| compound | symmetry | case | theory | remark | average volume per atom [Å³ per atom] |
|---|---|---|---|---|---|
| monoclinic Au₄V | C2/m | +3% biaxial strain parallel to (100) | r2SCAN | doubtful: the cells may be in different spin or electronic states, so their differences needn't come from the stated change | 17.3 |
| rhombohedral Ga₄BN₄As | R3m | - | rev-vdW-DF2 | - | 12.8 |
| cubic Al₄Rh₄Ir₄CdLi₃ | P-43m | - | PBEsol | - | 13.2 |
| cubic FeMn₂As | F-43m | - | PBEsol | - | 11.2 |
| Rb2InBiBr6 | Fm-3m | - | HSE06 | - | 41.6 |
| face-centered cubic krypton | - | - | PET-OMat-S+D3(BJ) (machine-learned potential) | - | 51.9 |
| trigonal SnTiNbS₆ | P3m1 | - | r2SCAN+rVV10 | - | 20.6 |
| tetragonal ordered Hf₀.₂₅Zr₀.₇₅O₂ | I-42m | - | TPSS | - | 11.3 |